First-principles data

crystal; symmetry; system; functional; remark; result
Ge(SiH3)(OH)2-SiH3 cluster model of SiGe at the third transition state of germanium–silicon bond scission by OH⁻ in water; -; "4 further explicit waters, etchant at 1 mol/L, associative path; at this point: H transfer"; B3LYP-D4/C-PCM; -; "Ge-Si distance (bond to the leaving group) 4.111 Å; magnitude of the imaginary frequency 1116 cm-1"
silicon dangling bond with back bonds to two oxygen atoms and one silicon atom near the interface of SiO2 with Si0.75Ge0.25(110) strained to match the silicon lattice; -; 1.4 Å into the amorphous SiO2 from interface 1, total charge 0, reaction: Si• + NH3 → Si-NH2 + H; r2SCAN+rVV10; "one path at one site in one model; the bonds that change differ from those named; the released atom ends up bonded, not free; only one step of a longer route, starting from an intermediate; not checked against measurements"; reverse barrier 0.58 eV
a-InGaZnO (In:Ga:Zn = 3:1:1); -; "O atom (bonded to 3 In; 2.98 Å from the defect) at an O vacancy holding two H (charge +2; as one H on metal and a hydroxyl; the missing O was bonded to 4 In; nearest metals In at 2.1 Å, In at 2.5 Å, In at 2.6 Å, In at 3.1 Å and In at 3.7 Å)"; r²SCAN; "such values missed their lab check; a learned potential made the glass"; "quadrupole coupling C_Q of ¹⁷O 5.50 MHz; field-gradient asymmetry η 0.51"
gas-phase insertion MoHCp(CO)3 + SiF2 → Mo(SiHF2)Cp(CO)3; -; -; transition-state theory with Eckart tunneling on r2SCAN-D4//ωB97X-D3(BJ); "the same calculation in ωB97M-V missed its lab check on rates; part of the path wasn't followed, so the barrier may be higher; may be far slower at low pressure"; "log10 of the rate constant in cm³ molecule⁻¹ s⁻¹ (100 °C, high-pressure limit) -24.9; log10 of the rate constant in cm³ molecule⁻¹ s⁻¹ (200 °C, high-pressure limit) -22.8; log10 of the rate constant in cm³ molecule⁻¹ s⁻¹ (300 °C, high-pressure limit) -21.3; log10 of the rate constant in cm³ molecule⁻¹ s⁻¹ (400 °C, high-pressure limit) -20.3"
bare Ru(0001) surface; -; "band of the skeletal bend at Ru bonded to C and 9 Ru (mixed with the skeletal bend at CH2 bonded to C and three Ru; antisymmetric Ru-C stretch of CH2 bonded to C and three Ru; one mode per cell) at the reacting site before the step Et* → CH2=CH2* + H* (earlier: Et is adsorbed alone), A_cell = 1.0 nm²"; GGA-PBEsol; such values missed their lab check in r2SCAN+rVV10; harmonic wavenumber 331 cm-1
ZnInGaO4; R3m, no. 160; oxygen vacancies, ordered model, O site with 1 Ga and 3 In neighbors, q = 0; HSE06 (partly with r2SCAN force constants) + T-matrix; "not checked against measurements; the real, disordered material conducts heat much less well; a lower structure may have been missed; this charge state may not be the stable one"; lowest resonant phonon-scattering frequency (sharp or broad, from the scattering phase shifts) 2.1 THz
rock-salt TiC; -; Nb_Ti defect; r²SCAN; not checked against measurements; "relaxation volume 2.4 Å³; slope of the formation energy with tensile biaxial strain in the (001) plane -60 meV/%; slope of the formation energy with tensile strain under uniaxial stress along [100] -24 meV/%"
Cd; P63/mmc, no. 194; cleavage along the (10-10) plane, interlayer spacing 1.71 Å at the cleavage plane, 2.96 Å × 11.61 Å reconstruction cell; r2SCAN+rVV10 on r2SCAN geometries; "not checked against measurements; may depend on the slab's thickness"; relaxed work of separation (both faces together, for the lowest structure found in r2SCAN) 1.55 J/m²
Ge(111) surface with each topmost Ge atom bonded to one H atom; -; "etch step (*Ge)GeH3 + *Ge-H → *Ge + *Ge + GeH4(g) (GeH4 leaving, with a neighbour's H; once the site has reacted with 2 H2), 1.25 nm² slab model"; r2SCAN+rVV10; "this method missed its lab check on desorption; may include the relief of strain in an etched pit"; "reaction energy (to the separated products) 1.03 eV; desorption energy of the gaseous product 0.20 eV"
noncrystalline Ta2O5 surface with 4.7 OH per 100 Å²; -; etch step *Ta + *OH + HF(g) + NH3(g) → *Ta-F + H2O(g) + NH3(g) (HF turning OH into H2O, with NH3 as the proton's relay), at a site with one Ta that starts bonded to O at 1.88, O at 1.89, O at 1.90, O at 1.91 and O at 2.05 Å, 1.27 nm² cell; HSE06-D3(BJ)//r2SCAN+rVV10; "one patch of a glass that a learned potential made; the surface is metastable, as it has a lower form"; "calculated gap of the thin slab with its surface states (before the step) 4.80 eV; highest occupied level of the slab (before the step, relative to vacuum) -7.42 eV; lowest unoccupied level of the slab (before the step, relative to vacuum) -2.62 eV; calculated gap of the thin slab with its surface states (after the step, with any gaseous product gone) 4.78 eV; highest occupied level of the slab (after the step, with any gaseous product gone, relative to vacuum) -7.83 eV; lowest unoccupied level of the slab (after the step, with any gaseous product gone, relative to vacuum) -3.05 eV"
α-cristobalite SiO2(101) with 4.9 single silanols per nm²; -; "band of the skeletal bend at Ru bonded to six C and O (mixed with the skeletal bend at C bonded to O and Ru; skeletal bend at CH bonded to two C and Ru; one mode per cell) at the reacting site after the step Ru(chd)(CO)3 → Ru(chd)(CO)2* + CO (chd = 1,3-cyclohexadiene), 1.6 nm² cell"; GGA-PBEsol; "not checked against measurements; the product may have lower forms"; infrared intensity (per cell, field normal to the surface) 7.8 km/mol
bare rutile SnO2(110); -; ordered monolayer of the carboxylic acid C7H5F9O2 (R-COOH → RCOO* + H*, R = 1H,1H,2H,2H-perfluorohexyl, H* on a surface anion), 3.11 molecules per nm², 2 per cell; r2SCAN+rVV10 on rev-vdW-DF2 geometries; "this kind of calculation missed its lab check; sensitive to the slab's thickness; such changes were mostly too negative"; change in work function on coating (the step in the vacuum level, with no band bending) -0.20 eV
Ge(001)-(2×1)-H surface; -; "reaction GeH4(g) + H* → GeH3* + H2(g) (exchange with a surface group; the molecule's Ge atom gives one of its own H atoms to the leaving group, and takes the surface's) at a surface Sn atom next to Ge, lateral cell area of 2.56 nm²"; r2SCAN+rVV10; the path's product lies well above the lowest; zero-point correction to the reaction energy (from the separated reactants to the separated products) -0.15 eV
IrSi; Pnma; Zr on Ir's site, rich limits set by the pure elements or spontaneous vacancies, ignoring other compounds; optB86b-vdW on r2SCAN geometries; "not checked against measurements; may not be converged with the cell's size"; "solution energy (Ir-rich, Zr from bulk Zr) 0.30 eV; solution energy (Si-rich, Zr from bulk Zr) -1.00 eV"
bare W(110) surface; -; "reaction Me* → CH2* + H* (ligand's decomposition on a metal; following CH4 → Me* + H), lateral cell area of 1.13 nm²"; transition-state theory on rev-vdW-DF2//r2SCAN+rVV10; -; "log10 of the rate constant of crossing the barrier in s⁻¹ (100 °C) 7.1; log10 of the rate constant of crossing the barrier in s⁻¹ (200 °C) 8.5; log10 of the rate constant of crossing the barrier in s⁻¹ (300 °C) 9.3; log10 of the rate constant of crossing the barrier in s⁻¹ (400 °C) 9.9"
fifth transition state in the aqueous cleavage of the Si-O bond of SiF3-OSi(OH)3 (a cluster model of SiO2) by OH⁻; -; "6 further explicit waters, etchant at 1 mol/L, associative path; at this point: H transfer"; B3LYP-D4/C-PCM; -; "Si-O distance (bond to the leaving group) 1.907 Å; magnitude of the imaginary frequency 624 cm-1"